DFT results

PBE0-D3(BJ)//ωB97X-D3(BJ) run on the gas-phase dissociative electron attachment e⁻ + C5F12 → CF3CF2CF2CF2CF2 + F⁻, parent molecule: perfluoropentane (remark: not checked against measurements) finished: thermochemical threshold energy at 0 K = 1.89 eV
CCSD(T)//ωB97X-D3(BJ) run on dissociative electron attachment to gas-phase InH2(PH3) yielding H⁻ and InH(PH3) (remark: not checked against measurements) finished: thermochemical threshold energy at 0 K = 0.81 eV
ωB97M-V//ωB97X-D3(BJ) run on gas-phase reaction e + La(CF3)2 → CF3⁺ + La(CF3) + 2e (remark: not checked against measurements; spin-contaminated; the neutral has a lower form) finished: thermochemical threshold energy at 0 K = 12.40 eV
CCSD(T)//ωB97X-D3(BJ) run on the gas-phase dissociative ionization e⁻ + AcOMe → OAc⁺ (rearranged) + CH3 + 2 e⁻, parent molecule: methyl acetate finished: thermochemical threshold energy at 0 K = 11.38 eV
ωB97M-V//ωB97X-D3(BJ) run on the gas-phase ion-pair formation e⁻ + SH(OEt) → SH⁻ + OEt⁺ (rearranged) + e⁻ (remark: not checked against measurements) finished: thermochemical threshold energy at 0 K = 6.54 eV
r2SCAN-D4//ωB97X-D3(BJ) run on the gas-phase dissociative ionization e⁻ + 1,3,5-C6H3F3 → C6H3F2⁺ (SMILES Fc1c[c]cc(F)c1) + F + 2 e⁻, parent molecule: 1,3,5-trifluorobenzene finished: thermochemical threshold energy at 0 K = 14.23 eV
ωB97M-V//ωB97X-D3(BJ) run on gas-phase dissociative electron attachment e⁻ + AlMe2(OMe) → AlMe2 + OCH3⁻ (remark: not checked against measurements) finished: thermochemical threshold energy at 0 K = 3.58 eV
CCSD(T)//ωB97X-D3(BJ) run on gas-phase ion-pair dissociation e⁻ + AsFCl2 → AsFCl⁺ + Cl⁻ + e⁻ (remark: not checked against measurements) finished: thermochemical threshold energy at 0 K = 8.55 eV